A surface Ru atom (bonded to 3 H and 9 Ru, and to S of the adsorbate; 0.1 Å above the adsorbate-free surface's top heavy atom; one of 3 alike) beside adsorbed atomic S on H/Ru(0001) (1 ML, fcc hollow) (adsorbed at a surface density of 0.99 × 10¹⁴ per cm²) was studied in RPBE ΔSCF on r2SCAN+rVV10 geometries, where its Ru 3d5/2 core-level binding energy relative to E_F (calibrated against one experimental peak) equals 279.94 eV and its ΔE_B(Ru 3d5/2) relative to the substrate line equals -0.06 eV.